Computed values

PtSi2Zr (space group Pmc21, orthorhombic)
functional: PET-OMAD-S (machine-learned potential)
remark: without LO-TO splitting
highest-frequency Γ mode without LO–TO splitting: 370 1/cm

CdZnTe2 (space group R3m), +2% biaxial strain in the (0001) plane, other dimensions held
functional: PET-OMat-S (machine-learned potential)
remark: without LO-TO splitting
highest-frequency Γ mode without LO–TO splitting: 156 1/cm

Pt3Zn3Al2 (space group R3m)
functional: PET-OMAD-S (machine-learned potential)
remark: without LO-TO splitting
highest-frequency Γ mode without LO–TO splitting: 364 1/cm

PtReSb (space group F-43m, cubic)
functional: SevenNet-0 (machine-learned potential)
remark: without LO-TO splitting
highest-frequency Γ mode without LO–TO splitting: 159 1/cm

Al3W (space group I4/mmm, tetragonal)
functional: PBEsol
remark: without LO-TO splitting
highest-frequency Γ mode without LO–TO splitting: 374 1/cm

HfNb (space group C2/m, monoclinic)
functional: MACE-MPA-0 (machine-learned potential)
remark: without LO-TO splitting
highest-frequency Γ mode without LO–TO splitting: 159 1/cm

CaCd2 (space group I4/mmm)
functional: PBEsol
remark: without LO-TO splitting
highest-frequency Γ mode without LO–TO splitting: 165 1/cm

Zn2PCl (space group P3m1)
functional: PBE+D3(BJ)
remark: without LO-TO splitting
highest-frequency Γ mode without LO–TO splitting: 355 1/cm